Computed values

r2SCAN+rVV10 gives Ca3Bi6Te2Cl8 in R-3m a volume per atom of 31.7 Å³ per atom. r2SCAN+U predicts that MnNb2O6 in R3 has a net magnetization of 0.00 μB/atom. r2SCAN meta-GGA predicts that AgPbBiFe2S6 in Imm2 has a volume per atom of 22.7 Å³ per atom. r2SCAN meta-GGA gives Ru$_{2}$Tc$_{2}$ThB$_{4}$ in No. 77 a theoretical density of 9.74 g/cm³, a ΔE vs. competing phases of 48 meV per atom, an atomization energy per atom of 6.70 eV per atom and a DOS at the Fermi level of 0.74 per eV per atom. r2SCAN meta-GGA predicts that FeNa$_{2}$O$_{4}$ in No. 63 has a ΔE vs. competing phases of -6 meV per atom. r2SCAN meta-GGA predicts that InRhTaLi in No. 216 has a theoretical density of 10.80 g/cm³, a ΔE vs. competing phases of 50 meV per atom and an atomization energy per atom of 4.75 eV per atom. r2SCAN+U predicts that Ni$_{2}$CdF$_{7}$ in No. 14 has a maximum local magnetic moment of 1.68 Bohr magnetons and a magnetization of 0.28 T. r2SCAN+rVV10 gives AlRb$_{3}$As$_{2}$ in No. 72 a volume per atom of 33.6 Å³ per atom. r2SCAN meta-GGA predicts that Ga$_{4}$PtIrLi in No. 123 has a rigidity modulus of 36.2 GPa and a Young's modulus of 99.9 GPa. r2SCAN meta-GGA predicts that CdAu$_{2}$Lu$_{2}$ in No. 127 (no spin) has a rigidity modulus of 30 GPa and a Young's modulus of 80 GPa. r2SCAN+rVV10 predicts that CaPb2Br6 in R-3m has a volume per atom of 34.1 Å³ per atom. r2SCANh predicts that AuLuBa$_{2}$O$_{4}$ in No. 123 has a volume per atom of 19.2 Å³ per atom. r2SCAN meta-GGA predicts that Ir$_{3}$Ni$_{2}$Gd in No. 191 has a formation energy per atom of -0.43 eV per atom. r2SCAN meta-GGA predicts that Al$_{2}$IrRh in No. 123 has a theoretical density of 10.89 g/cm³, a ΔE vs. competing phases of 0 meV per atom, an atomization energy per atom of 6.04 eV per atom and a DOS at the Fermi level of 0.30 per eV per atom. r2SCAN+rVV10 predicts that CaZrF6 in Pmn21 has a formation energy per atom of -4.20 eV per atom. r2SCAN+U gives Na2Fe2F7 in Imma a theoretical density of 3.37 g/cm³ and a ΔE vs. competing phases of 16 meV per atom. HSE06 hybrid DFT predicts that CuPaO4 in P4/nmm has a calculated energy gap of 2.44 eV. r2SCAN meta-GGA gives YPtAs in P-62m a volume per atom of 19.3 Å³ per atom. r2SCAN+D4 predicts that RhO$_{2}$H in No. 198 has a formation energy per atom of -1.01 eV per atom. r2SCAN meta-GGA gives SrBeNCl in Cmce a volume per atom of 16.3 Å³ per atom. DFT (PBE) gives Mg$_{2}$Tb$_{2}$Ca in No. 139 a rigidity modulus of 18 GPa and a Young's modulus of 45 GPa. PBEsol+DMFT at 600 K with a fixed double counting predicts that Lu10MgMn12C18 in I-43m (double counting: fixed, kelvin: 600) has a DMFT magnetic-ion character of the band-edge states (lesser of the two edge values, 0 if there is no gap or a broad band defines it) of 0.0 % and a DMFT lasting moment m averaged over the Mn sites of 0.3 Bohr magnetons. r2SCAN+rVV10 predicts that PrLi$_{3}$Sb$_{2}$ in No. 164 has a theoretical density of 4.99 g/cm³, a ΔE vs. competing phases of -26 meV per atom and a DOS at the Fermi level of 0.02 per eV per atom. r2SCAN meta-GGA gives ordered Sr$_{0.4}$Ca$_{0.6}$N$_{2}$ in No. 139 a volume per atom of 13.7 Å³ per atom.